Computed values

Formula, Space group, Method, Result
C₂₆H₄₀O₂, P1̄, r2SCAN+rVV10, shear modulus 5.9 GPa; Young's modulus 15.5 GPa; Poisson ratio 0.32; density 1.21 g/cm³; hydrostatic bulk modulus 10.8 GPa; universal anisotropy index 8.0
Nb₁₂Ga₃Si, Pmmm, r²SCAN, "electrons per atom (filled shells, Si 3p) 2.8; band centre from the Fermi level (filled shells, Si 3p) -3.41 eV"
La₂AgO₂, I4/mmm, r²SCAN, field gradient Vzz (Ag) 13.8 ×10²¹ V/m²; field gradient's asymmetry (Ag) 0.00; field gradient Vzz (La) 4.13 ×10²¹ V/m²; field gradient's asymmetry (La) 0.00; quadrupole coupling size (La) 20.6 MHz; highest NQR line (La) 4.41 MHz
ZnAl, R3̄m, r²SCAN, absorption of a small sphere in water (400 to 700 nm) 3.6 μm²/μm³; absorption of a small sphere in water (700 to 1350 nm) 1.3 μm²/μm³